crystal  symmetry  theory  result
Ba2Sr6Cu5Co3O24  P2  r2SCAN+U  oxygen 2p occupation number per atom 5.0; normalized first moment of the occupied O 2p projected density of states about E_F -2.26 eV
Ta5NbC6  C2/m  r2SCAN  bare Drude plasma energy 7.26 eV; minimum Drude plasma frequency over polarization directions 7.16 eV; negative of the ratio of the real to the imaginary part of the permittivity at 633 nm 0.92; opaque-surface solar absorptance α_sol 31 %; luminous transmittance T_lum for a 10 nm thin film 46 %; absorptive part ε_2 of the interband dielectric function averaged from 800 to 2500 nm 17